{"compound": "Al2MgLa2", "space_group": "P4/mbm", "method": "r2SCAN meta-GGA", "net spin moment [Bohr magnetons per atom]": 0.2}